Calculated properties

- AgMg2AlSe4 (I-42m), Ag 3d5/2 core level: HSE06 electron binding energy with the valence band edge E_v taken as zero 364.65 eV
- CaMg2S3 (P-3m1): r2SCAN ε_s 14
- Ag3SnF7 (Cm): r2SCAN powder d_eff 3.27 pm/V, max. d_SHG (all polarizations parallel) 6.58 pm/V, Miller coefficient 0.469 pm/V
- chalcopyrite CdSnP2 (I-42d), calculated at 300 K: r2SCAN+rVV10 κ_ph ∥ a 17 W/(m·K), lattice thermal conductivity along the b axis 17 W/(m·K), c-axis phonon thermal conductivity k_ph 17 W/(m·K); vs experiment: thermal conductivity = 14 W/(m K) (chalcopyrite, 300 K)
- CsPt2Se3 (R-3m), calculated at 600 K: r2SCAN+rVV10 κ_ph ∥ a 1.7 W/(m·K), lattice thermal conductivity along the b axis 1.7 W/(m·K), c-axis phonon thermal conductivity k_ph 0.31 W/(m·K)
- CH3LaO7S (P4_3): r2SCAN+rVV10 and r2SCAN maximum longitudinal piezoelectric modulus e 0.42 C/m2, maximum longitudinal piezoelectric strain constant 4.7 pC/N, magnitude of the hydrostatic piezoelectric coefficient d_h 3.9 pC/N, maximum g_33 over all directions 68.6 mV m/N, largest squared thickness coupling factor 2.7 %, maximum effective transverse piezoelectric coefficient e_31,f 0.27 C/m2
- Lu3Y13O24 (C2): r2SCAN (remark: signs depend on the cell's orientation) EO coefficient r63 0.02 pm/V, EO coefficient r52 -0.01 pm/V
- Bi3InO6 (R-3), electrons: HSE06 + spin-orbit coupling (S²σ/τ)_max at T = 300 K 7.1 ×10¹⁰ W/(m K² s), (S²σ/τ)_max at T = 600 K 16 ×10¹⁰ W/(m K² s), (S²σ/τ)_max at T = 900 K 22 ×10¹⁰ W/(m K² s)
- Y2NiRhO6 (P21/c), at 600 K: r2SCAN+U median phonon MFP for thermal transport 15 nm, median phonon group velocity (heat-carrying modes) 3.1 km s⁻¹, median relaxation time τ of the heat carriers 3.7 ps
- Mo2C (Pbcn): r2SCAN orientation-averaged linear CTE (1000 K) 6.5 ppm/K, orientation-averaged linear CTE (1300 K) 6.6 ppm/K
- CdZnSeS (P3m1), electron transport: HSE06 + spin-orbit coupling Seebeck coefficient S at T = 300 K and doping concentration 1e+18 cm⁻³ -259 uV/K, Seebeck coefficient S at T = 300 K and doping concentration 1e+19 cm⁻³ -98 uV/K, Seebeck coefficient S at T = 300 K and doping concentration 1e+20 cm⁻³ -26 uV/K
- BiAlIrO6 (P-31c), calculated at 600 K: r2SCAN frequency at which the normalised accumulated lattice thermal conductivity reaches 50% 58 cm⁻¹, frequency at which the normalised accumulated lattice thermal conductivity reaches 90% 301 cm⁻¹
- CaLaAlO4 (I4mm): r2SCAN optical dielectric constant 3.98, phonon contribution to the static permittivity 17.4, refractive index 2.00, birefringence magnitude 0.022, sub-bandgap reflectance 0.110, electronic polarizability volume 10.1 Å³ per formula unit
- CoFeGe2O6 (C2/c), calculated at 600 K: r2SCAN+U cutoff frequency for 50% of the phonon heat transport in 100 nm grains 79 cm⁻¹, cutoff frequency for 90% of the phonon heat transport in 100 nm grains 226 cm⁻¹
- Zr2FePtBi2 (I-42d): r2SCAN optical dielectric constant 20.5, phonon contribution to the static permittivity 11.7, refractive index 4.53, birefringence magnitude 0.043, sub-bandgap reflectance 0.408, electronic polarizability volume 26.5 Å³ per formula unit
- Zr3Pd4Bi2Sb2 (I-42m), electron transport: r2SCAN + spin-orbit coupling (remark: The undoped crystal's own electrons and holes change the coefficient by 10 μV/K or more up to 10¹⁸ per cm³ at 600 K and up to 10¹⁹ at 900 K, and the second set's often at heavier doping and lower temperature too. Those values hang on the gap, and on giving electrons and holes the same relaxation time. HSE06 gives these bands a gap of 0.78 eV) Seebeck coefficient S at T = 900 K and doping concentration 1e+18 cm⁻³ -148 uV/K, Seebeck coefficient S at T = 900 K and doping concentration 1e+19 cm⁻³ -402 uV/K, Seebeck coefficient S at T = 900 K and doping concentration 1e+20 cm⁻³ -320 uV/K, Seebeck coefficient S at T = 900 K and doping concentration 1e+21 cm⁻³ -145 uV/K